First-principles data

isolated Pt(ads) on biaxially strained Cu(100) (ε = −1.5%, compressive) by RPBE (remark: the same calculation in r2SCAN+rVV10 missed its lab check on metal adatoms) → adatom adsorption energy E$_{ads}$ (gas-phase atom as zero, negative if bound) -4.364 eV
individual Mo adatom on Pt(111) at +1.5% (tensile) in-plane biaxial strain by GGA-PBEsol (remark: the same calculation in r2SCAN+rVV10 missed its lab check on metal adatoms) → adatom adsorption energy E$_{ads}$ (gas-phase atom as zero, negative if bound) -5.811 eV
adsorbed Na monomer on Ru(0001) with a complete H adlayer occupying the threefold fcc sites by rev-vdW-DF2 (remark: the same calculation in r2SCAN+rVV10 missed its lab check on metal adatoms) → adatom adsorption energy E$_{ads}$ (gas-phase atom as zero, negative if bound) -2.033 eV